Simulation summary

With r2SCAN+rVV10, we obtain for TlCrSn₂Se₆ in P3̄1m a conduction-band effective mass of 0.70 mₑ. Calculations on CaBi2SnI4 in P-3m1 with r2SCAN+rVV10 yield a magnetization M of 0.00 μB per atom. With r2SCAN+rVV10, we obtain for TiRuSi in Pnma an energy width of the hyperbolic regime of 0.00 eV, a chroma of 0.00, a CIE 1976 lightness (L*) of 78, an a* (redness/greenness) of 0.00, a b* color value (+ yellow, − blue) of 0.00 and an α_sol (flat surface) of 45 %. Calculations on Sc2SeSI2 in Pmm2 with HSE06 hybrid DFT yield a theoretical minimum vertical gap between the valence and conduction bands of 2.36 eV.